Simulation summary

Within r²SCAN+rVV10, Li2GeTe3 in Cmc21, No. 36 is found to have a net moment of 0.00 μB/atom.